Simulation summary

Compound & Case & Functional & Remark & Result \\
\hline
In-doped polar orthorhombic HfO$_{2}$ (Pca2₁) with In on 6.25% of cation sites and charge-compensating vacancies on 1.56% of O sites & (111) film at 0% biaxial strain, one quasi-random Hf30In2O63 cell, uniform polarization reversal with the polar and spacer layers swapping roles & r2SCAN+rVV10 & not checked against measurements & energy of the reversed state relative to the start, with the dopants left in place 8.1 meV per formula unit; spontaneous polarization (half the charge switched along c) 50.2 μC/cm²; spontaneous polarization (normal to the film) 29.3 μC/cm² \\
polar o-ZrO$_{2}$ with 12.5% of the cations replaced by Ce & (001) film at +2% biaxial strain, one quasi-random Zr28Ce4O64 cell, uniform polarization reversal through the tetragonal structure & r2SCAN+rVV10 & not checked against measurements & energy of the reversed state relative to the start, with the dopants left in place 2.3 meV per formula unit; spontaneous polarization (half the charge switched along c) 40.3 μC/cm² \\
polar orthorhombic (Pca21) HfO2 with La on 6.25% of the cation sites and compensating vacancies on 1.56% of the O sites & (111) film at 0% biaxial strain, one quasi-random Hf30La2O63 cell, uniform polarization reversal with the polar and spacer layers swapping roles & r2SCAN+rVV10 & not checked against measurements & energy of the reversed state relative to the start, with the dopants left in place 30.6 meV per formula unit; spontaneous polarization (half the charge switched along c) 47.2 μC/cm²; spontaneous polarization (normal to the film) 27.5 μC/cm² \\
polar orthorhombic (Pca21) HfO2 with Gd on 6.25% of the cation sites and compensating vacancies on 1.56% of the O sites & (001) film at -3% biaxial strain, one quasi-random Hf30Gd2O63 cell, uniform polarization reversal with oxygen crossing the cation planes, through Pbcm & PBEsol & not checked against measurements & energy of the reversed state relative to the start, with the dopants left in place 2.6 meV per formula unit; spontaneous polarization (half the charge switched along c) 66.1 μC/cm² \\
polar Pca2₁ phase of Hf$_{0.5}$Zr$_{0.5}$O$_{2}$ with 6.25 cat.% Ba and 12.5 cat.% Ta & stress-free, one quasi-random Hf13Zr13Ta4Ba2O64 cell, uniform polarization reversal with the polar and spacer layers swapping roles & PBEsol & not checked against measurements & energy of the reversed state relative to the start, with the dopants left in place -5.7 meV per formula unit; spontaneous polarization (half the charge switched along c) 49.1 μC/cm² \\